r²SCAN gives Rh3 Y2 Zr1 (P-3m1) an enthalpy of formation of -0.85 eV/atom.

PET-OMat-S (machine-learned potential) gives Co4 Ge2 Hf3 Si2 (Immm) an enthalpy of formation of -0.73 eV/atom.

BEEF-vdW gives Ca3 Zn4 (Immm) an enthalpy of formation of -0.28 eV/atom.

GGA-PBEsol gives Ge4 Mn1 Ni4 Si2 (I-42m) an enthalpy of formation of -0.18 eV/atom.

WC gives O5 Ru2 (C2/m) an enthalpy of formation of -0.95 eV/atom.

r²SCAN gives Ba1 Cu1 O3 Sr1 (C2/c) an enthalpy of formation of -2.25 eV/atom.

r²SCAN predicts that In6 Pt1 Rh7 Sc2 (Pm) has an enthalpy of formation of -0.73 eV/atom.

GGA-PBEsol gives ordered MoAs0.75P0.25 (Pm) an enthalpy of formation of -0.38 eV/atom.

r²SCAN predicts that As1 Au1 O3 (C2/m) has an enthalpy of formation of -0.83 eV/atom.

DFT-LDA gives In1 O8 Sc1 W2 (P-3m1) an enthalpy of formation of -2.57 eV/atom.

r²SCAN gives Rh8 V1 W3 (C2/m) an enthalpy of formation of -0.20 eV/atom.

GGA-PBEsol gives Cu2 In2 S3 Se1 (C2) an enthalpy of formation of -0.49 eV/atom.